First-principles data

- hexagonal BiCs4Rb2Sb (P-6m2), Sr-for-Cs substitution (Sr_Cs) (next to 1 Bi, 4 Cs, 3 Rb and 3 Sb), 1 in 16: HSE06 computed widest gap near the Fermi level 0.263 eV, computed gap between filled and empty levels 0.000 eV
- Y3O4Br (Cmcm), Cl substituting for Br, 1 in 4: LDA computed widest gap near the Fermi level 4.173 eV, computed gap between filled and empty levels 4.173 eV
- K2MgC2O6 (R-3m), Ag substituting for Mg, 1 in 4: HSE06 computed widest gap near the Fermi level 5.132 eV, computed gap between filled and empty levels 0.530 eV, net spin moment of the cell 1 μB, largest spin moment on one atom 0.517 μB
- monoclinic ordered Si0.5Sn0.5 (Cm): vdW-DF-C09 computed widest gap near the Fermi level 0.420 eV, computed gap between filled and empty levels 0.420 eV
- B-O5Ta2, neutral O vacancy (V_O) (site 3 of 3), 28-atom cell: GW (G₀W₀@PBE) computed widest gap near the Fermi level 2.046 eV, computed gap between filled and empty levels 1.472 eV [observed: undoped O5Ta2 (phase not stated): band gap 3.9 eV]
- orthorhombic ordered Sc0.5In0.25Al0.25N (Cmmm), Cd-for-Sc substitution (Cd_Sc), 1 in 8: r²SCAN computed widest gap near the Fermi level 1.700 eV, computed gap between filled and empty levels 0.000 eV
- monoclinic F8Ga2Ti (C2/m), Pb-for-Ga substitution (Pb_Ga), 1 in 6: LDA+U computed widest gap near the Fermi level 1.811 eV, computed gap between filled and empty levels 0.000 eV
- monoclinic ordered Mg0.375Cd0.125Zn0.5S (Cm), Cu-for-Mg substitution (Cu_Mg) (site 2 of 3), 1 in 6: PBEsol (remark: doubtful: the moment doesn't fit the electron count, so bands are partly filled on this k-mesh) computed widest gap near the Fermi level 1.898 eV, computed gap between filled and empty levels 0.000 eV
- Ba2YO3F (P4/nmm), Sr substituting for Ba (5-fold site), 1 in 8: HSE06 computed widest gap near the Fermi level 4.932 eV, computed gap between filled and empty levels 4.932 eV
- tetragonal Ag2AsNaO4 (I-42m): optB86b-vdW computed widest gap near the Fermi level 0.566 eV, computed gap between filled and empty levels 0.566 eV
- rhombohedral InMg2MoO6 (R3): HSE06 computed widest gap near the Fermi level 2.002 eV, computed gap between filled and empty levels 1.407 eV, largest spin moment on one atom 0.832 μB
- alpha-NiMoO4 (C2/m), N substituting for O (site 3 of 5), 6.25% N: r²SCAN computed widest gap near the Fermi level 0.803 eV, computed gap between filled and empty levels 0.406 eV [observed: undoped NiMoO4 (C2/m): optical gap 2.81 eV (powder, UV-Vis diffuse reflectance)]
- 4H-CSi, Ti-for-Si substitution (Ti_Si) (site 1 of 2), 2.78% Ti: mBJ computed widest gap near the Fermi level 3.007 eV, computed gap between filled and empty levels 3.007 eV [observed: undoped CSi (4H, P63mc): band gap 3.23 eV (approximate)]
- triclinic AlPS3Se (P1), Hg-for-Al substitution (Hg_Al), 1 in 6: HSE06 computed widest gap near the Fermi level 2.801 eV, computed gap between filled and empty levels 0.000 eV
- kesterite-type Cu2S4SnZn, As-for-Cu substitution (As_Cu) (site 1 of 2), 1 in 8: HSE06 computed widest gap near the Fermi level 0.932 eV, computed gap between filled and empty levels 0.932 eV
- trigonal H6IrKPb (P3m1): r2SCAN+rVV10 computed widest gap near the Fermi level 2.214 eV, computed gap between filled and empty levels 2.214 eV